Calculated properties

At the r²SCAN level, InGaTe2 [P2/m] shows a density of states within about 0.4 eV of the Fermi level of 0.417 states/eV per atom.
According to GGA-PBEsol, C3 Mo1 Si2 [No. 156] has a density of states within about 0.4 eV of the Fermi level of 0.267 states/eV per atom.
At the r²SCAN level, Sb substituting for Ta (site 2 of 3) in TaVN2 [P-6] (16.7% Sb) shows a density of states within about 0.4 eV of the Fermi level of 0.237 states/eV per atom.
At the WC level, a neutral C interstitial in Ag [Fm-3m] (27-atom cell) (remark: doubtful) shows a density of states within about 0.4 eV of the Fermi level of 0.311 states/eV per atom.
At the GGA-PBEsol level, Ge1 Si1 V2 Zr2 [No. 99] shows a density of states within about 0.4 eV of the Fermi level of 0.518 states/eV per atom.
At the GGA-PBE level, Mn substituting for Ni (next to 3 Ag, 1 Cu, 6 Ni and 4 Sn) in Ni4AgCuSn2 [R-3m] (25% Mn) shows a density of states within about 0.4 eV of the Fermi level of 0.636 states/eV per atom, a spin polarisation near the Fermi level of -22.06 %, a net spin moment of the cell of 3.753 μB and a largest spin moment on one atom of 3.452 μB.
At the GGA-PBEsol level, an oxygen atom occupying a hydrogen lattice site (O_H) in ε-TiH2 (x_O = 12.5%) shows a density of states within about 0.4 eV of the Fermi level of 0.338 states/eV per atom.
According to GGA-PBE, a neutral calcium self-interstitial (Ca_i) in Ca1 Cd3 [No. 221] (cell size N_atoms = 32) has a density of states within about 0.4 eV of the Fermi level of 0.498 states/eV per atom.
At the r²SCAN level, a gold atom occupying a nickel lattice site (Au_Ni) in Co1 Ni1 Si4 [No. 123] (1 in every 4 substituted) shows a density of states within about 0.4 eV of the Fermi level of 0.159 states/eV per atom.
According to LDA, Co2 Ni1 S4 [No. 141] has a density of states within about 0.4 eV of the Fermi level of 0.576 states/eV per atom.
According to GGA-PBEsol, cubic ReO3 [No. 221] has a density of states within about 0.4 eV of the Fermi level of 0.217 states/eV per atom.
At the GGA-PBE level, Ga1 Mo4 S4 Se4 [No. 8] (remark: doubtful) shows a density of states within about 0.4 eV of the Fermi level of 0.333 states/eV per atom and a spin polarisation near the Fermi level of -14.20 %.